Calculated properties

* CdZn3Se4 (P-43m), Zn vacancy: r2SCAN with HSE06 band edges number of unpaired electrons in the +2 charge state 0.00, number of unpaired electrons in the -1 charge state 1, number of unpaired electrons in the -2 charge state 0.00